DFT results

When the gas-phase reaction Ir(MeCp)(chd) → IrH(chd) + cyclo[C(CH2)CHCHCHCH] (chd: 1,3-cyclohexadiene) is calculated with ωB97M(2)//PBE0-D3(BJ) (remark: not checked against measurements), the reaction enthalpy at 298 K is 402.0 kJ/mol. We ran ωB97M-V//ωB97X-D3(BJ) on gas-phase silyl group transfer between RhCl(PF3)2 and SiH2Cl2 producing Rh(SiHCl2)(PF3)2 and HCl (remark: not checked against measurements) and found that its reaction enthalpy at 298 K is 21.2 kJ/mol, its Gibbs energy of reaction at 100 °C and 1 bar is 32.5 kJ/mol, its Gibbs energy of reaction at 200 °C and 1 bar is 35.8 kJ/mol, its Gibbs energy of reaction at 300 °C and 1 bar is 39.0 kJ/mol and its Gibbs energy of reaction at 400 °C and 1 bar is 42.2 kJ/mol. When the gas-phase ligand exchange GaF3 + SiH2Cl2 → GaClF2 + SiH2ClF is calculated with CCSD(T)//ωB97X-D3(BJ) (remark: not checked against measurements), the reaction enthalpy at 298 K is -81.2 kJ/mol. We ran rev-vdW-DF2//PBE0-D3(BJ) on the gas-phase reaction AlBrCl2 → AlBrCl + Cl (remark: not checked against measurements) and found that its reaction enthalpy at 298 K is 456.6 kJ/mol. When the gas-phase reaction AlHI2 → AlI2 + H is calculated with r2SCAN-D4//PBE0-D3(BJ) (remark: not checked against measurements), the reaction enthalpy at 298 K is 316.7 kJ/mol. We ran r2SCAN-D4//PBE0-D3(BJ) on the gas-phase reaction HBr → Br + H (remark: not checked against measurements) and found that its reaction enthalpy at 298 K is 361.0 kJ/mol. When the gas-phase protolysis Zn(CH3)2 + N2H4 → Zn(NH2NH)(CH3) + CH4 is calculated with PBE0-D3(BJ)//ωB97X-D3(BJ), the reaction enthalpy at 298 K is -30.1 kJ/mol. When MoO2Br2 + Al(CH3)3 → MoO2(CH3)Br + Al(CH3)2Br (gas-phase ligand exchange) is calculated with PBE0-D3(BJ)//ωB97X-D3(BJ) (remark: not checked against measurements), the reaction enthalpy at 298 K is -45.2 kJ/mol. When the gas-phase reaction MoCl5 + SiH4 → MoHCl4 + SiH3Cl is calculated with ωB97M(2)//PBE0-D3(BJ) (remark: not checked against measurements), the reaction enthalpy at 298 K is -17.8 kJ/mol. When the gas-phase reaction InEt3 + HF → InEt2F + C2H6 is calculated with ωB97M-V//PBE0-D3(BJ) (remark: not checked against measurements), the reaction enthalpy at 298 K is -125.0 kJ/mol, the Gibbs energy of reaction at 298 K and 1 bar is -127 kJ/mol, the Gibbs energy of reaction at 500 K and 1 bar is -129 kJ/mol and the Gibbs energy of reaction at 700 K and 1 bar is -131 kJ/mol. When the gas-phase formation of Hf(NH2NH)I3 and HI from HfI4 and N2H4 by protonolysis is calculated with r2SCAN-D4//ωB97X-D3(BJ) (remark: the same calculation in ωB97M-V missed its lab check on transition metals' reaction enthalpies), the reaction enthalpy at 298 K is -1.5 kJ/mol. We ran CCSD(T)//PBE0-D3(BJ) on the gas-phase reaction Pt(CH2CHCH2)2 → Pt + CH2CHCH2CH2CHCH2 (remark: not checked against measurements; spin-orbit coupling is treated only roughly; a ground state's spin is unsure) and found that its reaction enthalpy at 298 K is 372.6 kJ/mol. When the gas-phase reaction RhCl(PF3)2 → Rh(PF3)2 + Cl is calculated with ωB97M-V//PBE0-D3(BJ) (remark: not checked against measurements), the reaction enthalpy at 298 K is 356.2 kJ/mol. We ran r2SCAN+rVV10//PBE0-D3(BJ) on the gas-phase reaction ScCp2Cl → ScCpCl + Cp (remark: not checked against measurements) and found that its reaction enthalpy at 298 K is 404.3 kJ/mol. We ran PBE0-D3(BJ) on the gas-phase reaction Ga(OMe) → GaH + HCHO (remark: not checked against measurements) and found that its reaction enthalpy at 298 K is 224.3 kJ/mol and its reaction entropy at 298 K and 1 bar is 121 J/(mol K). We ran PBE0-D3(BJ)//ωB97X-D3(BJ) on the gas-phase protolysis Al(CH3)2Cl + CH3OH → Al(CH3O)(CH3)2 + HCl and found that its reaction enthalpy at 298 K is 33.5 kJ/mol. We ran PBE0-D3(BJ) on the gas-phase reaction MoCl6 + NH3 → MoCl5(NH2) + HCl (remark: not checked against measurements) and found that its reaction enthalpy at 298 K is 0.0 kJ/mol and its reaction entropy at 298 K and 1 bar is 18 J/(mol K). When the gas-phase oxidative-addition pathway from W(CO)5 + NH3 to WH(NH2)(CO)5 is calculated with PW6B95-D3(BJ)//ωB97X-D3(BJ) (remark: the same calculation in ωB97M-V missed its lab check on transition metals' reaction enthalpies), the reaction enthalpy at 298 K is 15.6 kJ/mol. When the gas-phase reaction MoOCl4 + C6H5OH → Mo(OC6H5)(OH)Cl4 (second reactant: a molecular model of a phenolic hydroxyl; surface modeled: an oxidised carbon mask, or a resist) is calculated with PW6B95-D3(BJ)//ωB97X-D3(BJ) (remark: not checked against measurements), the reaction enthalpy at 298 K is 18.5 kJ/mol. When the gas-phase reaction TiCp2Me2 + H2 → TiCpHMe2 + CpH is calculated with PBE0-D3(BJ) (remark: not checked against measurements), the reaction enthalpy at 298 K is 161.3 kJ/mol and the reaction entropy at 298 K and 1 bar is 98 J/(mol K). We ran ωB97M-V//ωB97X-D3(BJ) on RhCl(PF3)2 + AlH3 → RhH(PF3)2 + AlH2Cl (gas-phase ligand exchange) (remark: not checked against measurements) and found that its reaction enthalpy at 298 K is -72.2 kJ/mol, its Gibbs energy of reaction at 100 °C and 1 bar is -79.6 kJ/mol, its Gibbs energy of reaction at 200 °C and 1 bar is -82.1 kJ/mol, its Gibbs energy of reaction at 300 °C and 1 bar is -84.7 kJ/mol and its Gibbs energy of reaction at 400 °C and 1 bar is -87.3 kJ/mol. We ran ωB97M-V//PBE0-D3(BJ) on the gas-phase reaction Mg(NEtMe)2 → Mg(NHMe)(NEtMe) + C2H4 (remark: not checked against measurements) and found that its reaction enthalpy at 298 K is 85.2 kJ/mol, its Gibbs energy of reaction at 298 K and 1 bar is 31 kJ/mol, its Gibbs energy of reaction at 500 K and 1 bar is -6 kJ/mol and its Gibbs energy of reaction at 700 K and 1 bar is -43 kJ/mol. We ran ωB97M-V//PBE0-D3(BJ) on the gas-phase reaction AlEt3 + NH3 → AlEt2(NH2) + C2H6 (remark: not checked against measurements) and found that its reaction enthalpy at 298 K is -109.5 kJ/mol, its Gibbs energy of reaction at 298 K and 1 bar is -108 kJ/mol, its Gibbs energy of reaction at 500 K and 1 bar is -109 kJ/mol and its Gibbs energy of reaction at 700 K and 1 bar is -110 kJ/mol. We ran PBE0-D3(BJ) on the gas-phase reaction SiH(NMe2)3 + NH3 → SiH(NH2)(NMe2)2 + HNMe2 (remark: not checked against measurements) and found that its reaction enthalpy at 298 K is 4.8 kJ/mol and its reaction entropy at 298 K and 1 bar is 24 J/(mol K).